DFT results

- AlN (hexagonal, P63mc) with 2.78% Se occupancy on the N site (1.3×10²¹ cm⁻³), dopants neutral and periodically arranged, cell fixed at undoped r2SCAN, Wyckoff site symmetry m, no SOC: TASK on r2SCAN geometries (remark: not checked against measurements; other states lie between the host-like edges) theoretical shift in bandgap energy from the undoped to the doped crystal (host-like band edges) -0.057 eV